* gas-phase dissociation Mo(acac)2⁺ → Mo(acac) + acac⁺ (rearranged), acac: acetylacetonato: ωB97M-V//ωB97X-D3(BJ) (remark: not checked against measurements; a ground state's spin is unsure) dissociation energy at 0 K 7.84 eV
* gas-phase dissociation Ir(EtCp)⁺ → Ir⁺ + EtCp: ωB97M-V//ωB97X-D3(BJ) (remark: not checked against measurements; includes a large, rough spin-orbit shift; a ground state's spin is unsure) dissociation energy at 0 K 5.58 eV
* the gas-phase dissociation ScCl3(PH3)⁺ → ScCl2(PH3)⁺ + Cl: ωB97M-V//ωB97X-D3(BJ) (remark: not checked against measurements) dissociation energy at 0 K 1.52 eV
* gas-phase dissociation MoMeF3⁻ → MoMeF2⁻ + F: ωB97M-V//ωB97X-D3(BJ) (remark: not checked against measurements) dissociation energy at 0 K 5.38 eV
* gas-phase dissociation Si(iBu)Cl2⁻ → Si(iBu)Cl + Cl⁻: ωB97M-V//ωB97X-D3(BJ) (remark: not checked against measurements) dissociation energy at 0 K 2.02 eV
* gas-phase fragmentation of BF₂(NH₂)⁺ to F⁺ and neutral BF(NH₂): ωB97M-V//ωB97X-D3(BJ) (remark: not checked against measurements) dissociation energy at 0 K 13.84 eV
* the gas-phase dissociation HfOCl⁻ → HfO + Cl⁻: ωB97M-V//ωB97X-D3(BJ) (remark: not checked against measurements) dissociation energy at 0 K 2.58 eV
* gas-phase dissociation Pt(acac)⁺ → Pt + acac⁺ (rearranged), acac: acetylacetonato: ωB97M-V//ωB97X-D3(BJ) (remark: not checked against measurements; a ground state's spin is unsure) dissociation energy at 0 K 4.02 eV
* gas-phase dissociation BMe(NMe3)⁺ → B(NMe3)⁺ + CH3: ωB97M-V//ωB97X-D3(BJ) (remark: not checked against measurements) dissociation energy at 0 K 3.40 eV
* the gas-phase dissociation ScCl2(OEt)⁺ → ScCl(OEt)⁺ + Cl: ωB97M-V//ωB97X-D3(BJ) (remark: not checked against measurements) dissociation energy at 0 K 1.68 eV
* gas-phase dissociation GeCl(OMe)⁺ → Ge(OMe) + Cl⁺: ωB97M-V//ωB97X-D3(BJ) (remark: not checked against measurements) dissociation energy at 0 K 7.61 eV
* gas-phase fragmentation of SiOCl(OH)⁺ to Cl⁺ and neutral SiO(OH): ωB97M-V//ωB97X-D3(BJ) (remark: not checked against measurements) dissociation energy at 0 K 7.03 eV
* gas-phase dissociation Mg(thd)⁻ → Mg + thd⁻, thd: 2,2,6,6-tetramethyl-3,5-heptanedionato: ωB97M-V//ωB97X-D3(BJ) (remark: not checked against measurements) dissociation energy at 0 K 1.09 eV
* the gas-phase dissociation BeCl2⁻ → BeCl⁻ + Cl: ωB97M-V//ωB97X-D3(BJ) (remark: not checked against measurements) dissociation energy at 0 K 4.60 eV
* gas-phase dissociation PhNMe2⁺ → Ph⁺ + NMe2, parent molecule: N,N-dimethylaniline: ωB97M-V//ωB97X-D3(BJ) (remark: not checked against measurements) dissociation energy at 0 K 4.96 eV
* gas-phase dissociation WOF4(NHMe2)⁺ (in loosely held pieces) → WOF3(NHMe2)⁺ + F: ωB97M-V//ωB97X-D3(BJ) (remark: not checked against measurements) dissociation energy at 0 K 3.06 eV